| formula | symmetry | system | theory | remark | result |
|---|---|---|---|---|---|
| Cd3Hg2ZnSe6 | P3m1 | - | DFT-r2SCAN | - | elastic stiffness coefficient c<sub>33</sub> 90.66 GPa; elastic stiffness coefficient c<sub>44</sub> 12.90 GPa; Poisson's ratio (Voigt–Reuss–Hill average) 0.368; v<sub>L</sub> (polycrystal) 3.393 km s⁻¹; speed of sound (shear waves, polycrystal) 1.550 km s⁻¹; Debye characteristic temperature from elastic data 171.2 K |
| Y4SeS2 | R-3m | - | DFT (LDA) | - | elastic stiffness coefficient c<sub>33</sub> 136.9 GPa; elastic stiffness coefficient c<sub>44</sub> 45.66 GPa; Poisson's ratio (Voigt–Reuss–Hill average) 0.291 |
| Zr<sub>4</sub>MoC<sub>4</sub> | I4/m, no. 87 | - | DFT-r2SCAN | - | elastic stiffness coefficient c<sub>33</sub> 405.6 GPa; elastic stiffness coefficient c<sub>44</sub> 118.6 GPa; Poisson's ratio (Voigt–Reuss–Hill average) 0.217; v<sub>L</sub> (polycrystal) 7.584 km s⁻¹; speed of sound (shear waves, polycrystal) 4.560 km s⁻¹; Debye characteristic temperature from elastic data 627.3 K |
| Hf<sub>3</sub>TiFe<sub>4</sub> | P4/mmm, no. 123 | - | DFT-PBEsol | - | elastic stiffness coefficient c<sub>33</sub> 363.0 GPa; elastic stiffness coefficient c<sub>44</sub> 65.68 GPa; Poisson's ratio (Voigt–Reuss–Hill average) 0.305; v<sub>L</sub> (polycrystal) 5.114 km s⁻¹; speed of sound (shear waves, polycrystal) 2.711 km s⁻¹; Debye characteristic temperature from elastic data 372.0 K |
| Au<sub>2</sub>AlGaO<sub>4</sub> | R-3m, no. 166 | keeping the Ag<sub>2</sub>AlGaO<sub>4</sub> lattice | GAM | - | elastic stiffness coefficient c<sub>33</sub> 350.4 GPa; elastic stiffness coefficient c<sub>44</sub> 33.04 GPa; Poisson's ratio (Voigt–Reuss–Hill average) 0.311; v<sub>L</sub> (polycrystal) 4.870 km s⁻¹; speed of sound (shear waves, polycrystal) 2.549 km s⁻¹; Debye characteristic temperature from elastic data 366.8 K |
| Nb3Mo3GaGe | R3 | on the lattice of Nb3Mo3SnGe | DFT-PBEsol | - | elastic stiffness coefficient c<sub>33</sub> 287.9 GPa; elastic stiffness coefficient c<sub>44</sub> 105.9 GPa; Poisson's ratio (Voigt–Reuss–Hill average) 0.277; v<sub>L</sub> (polycrystal) 5.849 km s⁻¹; speed of sound (shear waves, polycrystal) 3.251 km s⁻¹; Debye characteristic temperature from elastic data 424.4 K |
| Nb<sub>7</sub>Sn | I4/mmm, no. 139 | - | DFT-PBEsol | - | elastic stiffness coefficient c<sub>33</sub> 228.3 GPa; elastic stiffness coefficient c<sub>44</sub> 35.86 GPa; Poisson's ratio (Voigt–Reuss–Hill average) 0.384; v<sub>L</sub> (polycrystal) 5.114 km s⁻¹; speed of sound (shear waves, polycrystal) 2.219 km s⁻¹; Debye characteristic temperature from elastic data 284.8 K |
| LaCrH<sub>6</sub> | R-3m, no. 166 | - | DFT-PBEsol | not the ground state | elastic stiffness coefficient c<sub>33</sub> 59.15 GPa; elastic stiffness coefficient c<sub>44</sub> 33.63 GPa; maximum local spin moment 2.054 μB; Poisson's ratio (Voigt–Reuss–Hill average) 0.239; v<sub>L</sub> (polycrystal) 4.884 km s⁻¹; speed of sound (shear waves, polycrystal) 2.859 km s⁻¹ |